Computed values

HSEsol gives the W(Ti) defect in tetragonal TiAl2 (I41/amd, no. 141) (substituted fraction x = 1/8) a density of electronic states g(E) within roughly 0.4 eV on either side of the Fermi level of 0.363 states/eV per atom.

HSE06 hybrid DFT gives the V(N)^{0} defect (site 3 of 4) in rhombohedral Sn3Ge2SiN8 (R3m, no. 160) (56-atom supercell) (remark: doubtful) a cell spin magnetic moment of 1 Bohr magnetons.

r2SCAN+SOC predicts that the V(Mo)^{0} defect (site 3 of 4) in monoclinic W5Mo7 (P2/m, no. 10) (24-atom supercell, Mo-rich conditions) (remark: doubtful: it includes the strain energy of another functional's geometry) has an E_form of 3.37 eV.

HSE06@PBE predicts that BiSbS2I2 (Pmn21) has a calculated minimum vertical band gap of 2.394 eV.

r2SCAN meta-GGA gives monoclinic CrAl5 (C2/c, no. 15) a density of electronic states g(E) within roughly 0.4 eV on either side of the Fermi level of 0.350 states/eV per atom.

rev-vdW-DF2 gives the Br(O) defect (site 3 of 3) in orthorhombic MgSeO4 (Pnma, no. 62) (substituted fraction x = 1/32) (remark: doubtful: it includes the strain energy of another functional's geometry) a ΔE_sub of 3.28 eV.

DFT (PBEsol) predicts that tetragonal GdScSb (P4/nmm, no. 129) has a cell volume per atom of 25.3 Å3/atom.

AM05 gives the V(Mg)^{0} defect (site 2 of 2) in trigonal Mg4SnSiO8 (P3m1, no. 156) (42-atom supercell) a calculated widest band gap in the vicinity of the Fermi level of 2.869 eV and a calculated energy of the lowest unoccupied state relative to the highest occupied state of 0.109 eV.

N12 gives the (11-20) facet of trigonal PbGeTeO6 (P312, no. 149) (5.1-Å-thick slab) a calculated minimum vertical band gap of 2.829 eV.

HISS gives the (3 1 1) facet of cubic TaW (Fd-3m, no. 227) (3.9-Å-thick slab) a calculated VBM–CBM gap of 0.00 eV.

r2SCAN meta-GGA predicts that the (1 1 0) facet of cubic ScHfRhCo (F-43m, no. 216) (4.5-Å-thick slab) has a density of electronic states g(E) within roughly 0.2 eV on either side of the Fermi level of 0.822 states/eV per atom, a spin polarization P close to the Fermi level of -34.35 % and a largest on-site spin moment of 1.292 Bohr magnetons.

HISS gives trigonal Fe2Co2PtNi (P-3m1, no. 164) a calculated VBM–CBM gap of 0.00 eV.

vdW-DF3-opt1 gives cubic CsRbNbI6 (F-43m, no. 216) a calculated VBM–CBM gap of 0.00 eV.

r2SCAN meta-GGA predicts that tetragonal Zr2Rh2Au (P4/mbm, no. 127) has a lattice parameter a of 7.401 Å and a unit-cell parameter c of 3.273 Å.

DFT (PBEsol) predicts that Cu substituting for Zn in Ca2ZnN2 (I4/mmm) (1 in 5) has a ΔE_sub of 0.69 eV.

r2SCAN meta-GGA gives the O(i)^{0} defect in orthorhombic Ca3SnSe4 (Cmmm, no. 65) (32-site supercell, all Δμ = 0 relative to the elemental phases) an E_form of -0.84 eV.